Co (No. 194), step running along [1-210] that results from misorientation towards (10-10) on the (10-11) surface, vicinal surface: (20-21), unreconstructed, step height: one layer, terrace width: 8.0 Å, terrace termination: short d12, edge termination: 2nd lowest PBEsol energy, min. CN: 6 (Co) | LDA on rescaled PBEsol geometries (remark: the same calculation in r2SCAN+rVV10 missed its lab check; depends on the convention for the terraces' area, here their perpendicular projection) | E_step per period along the step 547 meV | step line energy 225.2 meV/Å